At the RPBE level, the (Zn_{Au}–Vac_{Au}) defect complex in face-centered cubic gold (at the global minimum of its migration energy profile) (remark: a rival form or path lies close; the same calculation in PBEsol missed its lab check) shows a lowest eigenvalue of the elastic dipole tensor (positive for lattice expansion) of -8.0 eV, an intermediate eigenvalue of the elastic dipole tensor (positive for lattice expansion) of -7.9 eV and a highest principal component of the elastic dipole tensor, P_max (positive for expansion of the host) of -7.9 eV.
At the LAK on r2SCAN geometries level, a Ga atom (neighbours O at 1.84, 1.84 and 1.85 Å; H at 1.62 Å; nearest metal Ga at 3.11 Å; 1.62 Å from the defect) at an O vacancy holding one H (charge +1; as H on metal; the missing O was bonded to 1 In and 2 Ga; nearest metals Ga at 1.8 Å, In at 2.2 Å, Ga at 2.5 Å, Ga at 3.4 Å and Ga at 3.8 Å) in amorphous 2:3:1 indium-gallium-zinc oxide (remark: such values missed their lab check; a learned potential made the glass) shows a ⁷¹Ga NMR quadrupolar coupling parameter C_Q of 8.4 MHz and a quadrupolar asymmetry parameter η_Q of 0.49.
According to r2SCAN ΔSCF on r2SCAN+rVV10 geometries, a surface O atom (bonded to O and 3 Hf; 3.6 Å below the adsorbate-free surface's top heavy atom; one of 2 alike) beside reacted XeF2 (split into Xe (with no bond to the surface) and 2 × F (on Hf)) on amorphous HfO2 with 6.7 F per nm² (coverage 0.84 per nm²) (remark: its lab check passed, but had no case like this; one small patch, and a learned potential made the glass; the surface is metastable, as it has a lower form; other products may be lower; less sure, as electrons probably drifted into a level that the hole pulls down) has an E_B(O 1s) (adsorbate-free surface E_vac = 0, calibrated to one experimental line) of 538.54 eV, a XPS chemical shift of O 1s from the substrate component of 2.91 eV and an O 1s core-level shift from the substrate line (final-state part only) of 0.24 eV.
According to HSE06, the (Hf_{La}–Vac_{O}) defect complex in A-lanthanum(III) oxide (ground-state configuration in each charge state) (remark: not checked against measurements) has a (3+/2+) charge transition level above the VBM of 4.02 eV.